Computed values

The reaction Si-OH + H2O → Si-OH + H2O of one molecule with one Si-OH bond in amorphous SiO2 with one OH group to six Si (modelled as Si36O75H6) (at one 1.62 Å bond picked for a low product, with the attacked Si bonded to 4 O, and the leaving O to 1 H and 1 Si at an angle of 116° to the bond) was studied in r²SCAN on r²SCAN+rVV10 geometries (remark: barely checked against measurements; the glass is a bond-switching model; probably about 0.2 eV too low, to judge by coupled cluster on molecules; leaves out any barrier to the bond's final parting), where its ETS (vs. free gas + empty glass) equals 1.04 eV and its E_act with respect to the molecule's most favorable state next to the bond equals 0.92 eV.
an O2_i molecule in a-In-Ga-Zn-O at an In:Ga:Zn atomic ratio of 1:3:6 (at a site beside a void where it rests at charge 0 as a triplet O2 molecule, with O bonded to no metal, and O bonded to no metal) was studied in HSE06 hybrid DFT (remark: a learned potential made the glass; not checked against measurements, and a related check on crystals missed; one site in one model; includes a lasting rearrangement of the glass), where its effective U of the defect equals 0.16 eV.
Within PBEsol on r²SCAN geometries, the (110) antiphase boundary in GaP in F-43m, cubic (after sliding sideways from the ideal structure, with 2×10²⁰ free electrons per cm³) (remark: not checked against measurements) is found to have a fault energy per unit area of 493 mJ/m².
cleavage of hydrogen from surface-bound COH, with CO and H both staying adsorbed, on tetragonal WSi2(112) terminated by silicon was studied in RPBE//rev-vdW-DF2 (remark: not checked against measurements), where its surface reaction energy ΔE, each adsorbate in its own cell equals -0.66 eV.